Relaxed structures from a DFT study of the recoil ejection of Br from the surface of initially bare Cu(110), then modified (added Br: 11.2 per nm²)

They can include metastable forms, forms that only their symmetry keeps from distorting, and reference structures, such as a clean host or a free molecule. Many lattices were held, and may come from another functional. Learned potentials proposed many of the starting structures, and made any amorphous part.

A slab (8 Br and 64 Cu atoms), relaxed in r2SCAN with the first 24 atoms held:
72
Lattice="10.07 0 0 0 7.1206 0 0 0 27.7" pbc="T T F"
Cu 1.259 1.78 2
Cu 3.776 1.78 2
Cu 6.294 1.78 2
Cu 8.811 1.78 2
Cu 1.259 5.34 2
Cu 3.776 5.34 2
Cu 6.294 5.34 2
Cu 8.811 5.34 2
Cu 0 0 3.259
Cu 2.518 0 3.259
Cu 5.035 0 3.259
Cu 7.552 0 3.259
Cu 0 3.56 3.259
Cu 2.518 3.56 3.259
Cu 5.035 3.56 3.259
Cu 7.552 3.56 3.259
Cu 1.259 1.78 4.517
Cu 3.776 1.78 4.517
Cu 6.294 1.78 4.517
Cu 8.811 1.78 4.517
Cu 1.259 5.34 4.517
Cu 3.776 5.34 4.517
Cu 6.294 5.34 4.517
Cu 8.811 5.34 4.517
Cu 2.514 0 5.8
Cu 5.033 0 5.812
Cu 7.544 0 5.792
Cu 10.068 0 5.79
Cu 2.512 3.56 5.819
Cu 5.045 3.56 5.803
Cu 7.548 3.56 5.811
Cu 10.066 3.56 5.817
Cu 1.256 1.78 7.075
Cu 3.769 1.781 7.055
Cu 6.288 1.796 7.11
Cu 8.8 1.784 7.084
Cu 1.256 5.341 7.075
Cu 3.769 5.34 7.055
Cu 6.288 5.325 7.11
Cu 8.8 5.337 7.084
Cu 7.519 0 8.316
Cu 10.066 0 8.302
Cu 2.515 0 8.36
Cu 5.024 0 8.356
Cu 2.508 3.56 8.38
Cu 4.995 3.56 8.357
Cu 7.555 3.561 8.41
Cu 10.068 3.561 8.371
Cu 1.244 1.778 9.593
Cu 3.756 1.771 9.607
Cu 6.288 1.782 9.626
Cu 8.779 1.768 9.61
Cu 1.245 5.343 9.593
Cu 6.288 5.339 9.626
Cu 3.756 5.35 9.607
Cu 8.779 5.353 9.61
Cu 10.04 3.56 10.814
Cu 2.484 0.001 10.9
Cu 5.031 0 10.872
Cu 2.456 3.56 10.891
Cu 4.95 3.56 10.882
Cu 7.582 3.56 10.99
Br 9.438 0 11.206
Br 6.122 1.764 12.227
Br 6.124 5.356 12.227
Br 2.454 1.76 12.602
Br 2.463 5.359 12.601
Br 9.207 3.558 13.012
Cu 0.752 1.888 14.452
Cu 0.796 5.235 14.451
Br 9.558 7.107 14.865
Br 1.685 3.551 15.802
